| Crystal | Space group | System | Theory | Result |
|---|---|---|---|---|
| AgIn(Se$_{1-x}$S$_x$)$_2$ (x = 0.25) | I$\bar{4}$2d, #122 | random solid solution | r2SCAN+rVV10 | average Ag–Se bond length 2.65 angstrom; average Ag–S bond length 2.52 angstrom; average In–Se bond length 2.59 angstrom; average In–S bond length 2.49 angstrom |
| Hf$_x$Zr$_{1-x}$S$_2$ (x = 0.629) | P$\bar{3}$m1, #164 | random solid solution | r2SCAN+rVV10 | average Hf–S bond length 2.54 angstrom; average Zr–S bond length 2.56 angstrom |
| NbTiAlC | P6$_3$/mmc, #194 | random solid solution | r2SCAN | average Nb–C bond length 2.17 angstrom; average Ti–C bond length 2.12 angstrom |
| ZnVFeO$_4$ | Fd$\bar{3}$m, #227 | random solid solution | r2SCAN+U | average V–O bond length 2.02 angstrom; average Fe–O bond length 2.03 angstrom |